Calculated properties

clean Mo(110), surface Mo atom (bonded to 10 Mo, and to N and Sn of the adsorbate; 0.2 Å above the adsorbate-free surface's top heavy atom; one of 2 alike) beside intact adsorbed Sn(NMe2)4, coverage 0.89 per nm² / PBEsol ΔSCF on r²SCAN+rVV10 geometries (remark: its lab check passed, but had no case like this; at best metastable, as a reacted form is lower) / Mo 3d5/2 XPS peak position on a Fermi-referenced binding-energy scale calibrated with one measured line: 227.84 eV / molybdenum 3d5/2 core-electron binding energy shift (ΔCEBE) from the same level in the substrate: -0.05 eV